RPBE on r2SCAN geometries predicts that zinc impurity atoms dissolved in Ta4N5 (I4/m) (rich limits from the elemental reference phases or the onset of spontaneous vacancy formation, neglecting secondary compound phases) (remark: not checked against measurements) has an equilibrium E_a for interstitial diffusion from the ground-state site, Ta-rich of 5.28 eV and an equilibrium E_a for interstitial diffusion from the ground-state site, N-rich of 6.32 eV. LC-ωPBE-D3(BJ)/SMD//B3LYP-D4 predicts that the breaking of the Si-O bond in a cluster model of SiO2, Si(OSiH3)(OH)2-OSiH3, on reaction with F⁻ in the aqueous phase (1 explicit waters beyond the reactants, c(etchant) = 1 mol/L, associative) (remark: this method missed its lab check; with so few waters the separated reactants lie too high, so the etchant seems too reactive) has a Gibbs free energy of association of the separated reactants into the reactant complex at 25 °C of -13.5 kJ mol⁻¹, a G(TS1) − G(separated reactants) for Si–F formation at 25 °C of 13.8 kJ mol⁻¹, a ΔG(separated reactants → intermediate adduct) at 25 °C of -7.1 kJ mol⁻¹, a Gibbs free energy of TS2 (Si–O bond cleavage) relative to the separated reactants at 25 °C of 40.3 kJ mol⁻¹ and a relative Gibbs energy of the post-reaction complex (25 °C, separated reactants as zero) of 10.0 kJ mol⁻¹. HSE06 hybrid DFT predicts that a Pt_Ti center in rutile titanium dioxide (charge +2, spin 1, about C1 symmetry, nucleus: O with 1 Pt at 1.91 Å and 2 Ti at 2.14 to 2.16 Å, with the most spin, mean of 2 alike) has an atomic p spin population ρ_p (PAW sphere) of 0.513 electrons. rev-vdW-DF2 predicts that the band of the Si-H stretch of SiH bonded to three Si (mixed with the antisymmetric Ge-H stretch of GeH3 bonded to Si; one mode per cell) at the reacting site after the step GeH4(g) → GeH3* + H* (at an adatom and the nearest rest atom (bare Si and bare Si)) on clean adatom-bearing Si(111)-2×2 (slab model with a cell area of 1.5 nm²) (remark: not checked against measurements; the product may have lower forms) has an infrared intensity per cell for polarization perpendicular to the surface of 7.4 km/mol. r2SCAN molecular dynamics predicts that one impact of a neutral 25 eV Ar atom on bare monoclinic HfO2(-111) (incident along the normal, aimed at a point 0.1 Å from the highest Hf atom, on a line that passes 1.69 Å from O at the top and 0.10 Å from Hf 0.9 Å below the top, slab at 0 K) (remark: not checked against measurements; the total energy wasn't well conserved; one trajectory, not a mean) has a kinetic energy of the scattered Ar of 11.40 eV and a ratio of outgoing to incoming kinetic energy for scattered argon of 45.6 %. RPBE//rev-vdW-DF2 gives the reaction Ir(C2H4)(acac)* → Ir(C2H4)* + acac* on Ir(100) (acac: acetylacetonate) (remark: the saddle is mainly another motion than the bond's breaking) a forward barrier E_a,fwd, referenced to the adsorbed reactant of 0.20 eV. PBEsol at r2SCAN's lattice gives the Be_Ga-F_N complex in wurtzite gallium nitride (charge -1, C1 but nearly Cs symmetry, local vibrational mode: the highest of 4) (remark: may lie within the host's longitudinal optical band) a harmonic frequency of 731 1/cm. DD-PBE0 on HSE06 geometries gives a Hg_Ge center in diamond-cubic germanium (at the measured lattice, charge -1, spin 1/2, about Cs symmetry, nucleus: Ge with 3 Ge at 2.42 to 2.45 Å and 1 Hg at 2.51 Å, 4.1 Å from the atom with the most spin, mean of 2 alike) (remark: probably depends on the cell's size; sensitive to the k-mesh; the isotropic part lacks core polarization) an isotropic ⁷³Ge hyperfine constant of -4.23 MHz and a b(⁷³Ge) (hyperfine tensor with A∥ = a + 2b) of -2.04 MHz. HSE06 hybrid DFT gives a Te_O center in α-alumina (R-3c) (net spin moment: 0 μB for charge +6, 1 μB for charge +5) (remark: it has rearranged away from the named sites; the same atoms are lower as another defect; an unsure charge correction; such barriers missed their lab check, and real ones can be far lower) a classical hole capture barrier at charge +5 from the configuration coordinate diagram of 0.00 eV and a Marcus activation energy for hole capture by the defect in charge state +5 of 0.02 eV. ωB97M-V/SMD//B3LYP-D4 with no outer waters predicts that aqueous [Cd(C2H3N3)2(H2O)4]²⁺ (octahedral, singlet, ligand bound by 2 ring N, protonated at ring N ×2; ligand, in any protonation state: 1,2,4-triazole) has an intrinsic atomic orbital (IAO) charge of the Cd atom of 1.57 e, a mean intrinsic atomic orbital charge per 1,2,4-triazole ligand of 0.13 e, an IAO group charge averaged over the water ligands of 0.04 e and a highest IAO charge on any H atom of 0.430 e. r2SCAN+rVV10 with HSE06 band edges predicts that a Br_Te center in 2H-molybdenum ditelluride (remark: such peaks were too low in GaN; this method missed its lab check on levels) has a PL peak position for radiative hole capture by the 0 charge state of 0.89 eV. DFT (PBEsol) gives the band of the bend of OH bonded to Hf and Si (mixed with the Si-O stretch of OH bonded to Si; bend of OH bonded to Si; 2 modes per cell) at the reacting site before the step Hf-O-H* + Ti(OMe)4 → Hf-O-Ti(OMe)3* + MeOH (earlier: HfCl4 binds at O-H and loses Cl as HCl, then H2O replaces the grafted group's Cl with OH, releasing HCl (three times)) on (101)-oriented alpha-cristobalite SiO2 with 4.9 Q3 Si-OH surface sites per nm² (slab model with a cell area of 1.6 nm²) (remark: not checked against measurements) an infrared intensity per cell for polarization perpendicular to the surface of 210 km/mol. DD-PBE0 on HSE06 geometries predicts that the N_O-Si_La complex in hexagonal lanthanum oxide (charge -1, spin 1/2, on the O site with 4 La at a mean 2.39 Å, about C1 symmetry, nucleus: Si with 3 O at 1.67 to 1.71 Å, 1 N at 1.70 Å and 1 La at 3.16 Å, part of the defect, 3.92 Å from the atom with the most spin) (remark: this charge is never the stable one; the cell is far too small for this state; the isotropic part lacks core polarization) has a ²⁹Si isotropic hyperfine coupling constant of -15.3 MHz and a b(²⁹Si) (A∥ = a + 2b) of -0.42 MHz. r2SCAN-D4/SMD//B3LYP-D4 predicts that Ge–O bond cleavage in Ge(OH)3-OSiH3 (a cluster model of SiGe oxide) by H3PO4 in aqueous solution (6 additional explicit H₂O, etchant at 1 mol L⁻¹, associative reaction path) (remark: this method missed its lab check) has an activation free energy at 25 °C (largest rise from the reactants or any earlier minimum) of 43.4 kJ mol⁻¹ and a log10 of the reaction rate per bond in 1/s from the Eyring equation at 25 °C with 1 M etchant of 5.2. HISS predicts that Re on Ti's site in tetragonal SrTiO3 (I4/mcm) (net spin 2 μB at charge +1 and 3 μB at charge 0) (remark: depends on the cell's size; may include a distortion of the host itself; such values missed their lab check) has a 0 K emission peak width (FWHM) for capture of a VBM hole by the 0 charge state of 0.60 eV. DFT-LDA gives wurtzite AlN with Sr on 12.5% of the cation sites and Hf on 12.5% of the cation sites (stress-free, one quasi-random Al36Sr6Hf6N48 cell) an open-circuit longitudinal sound velocity along the c axis of 7.58 km/s.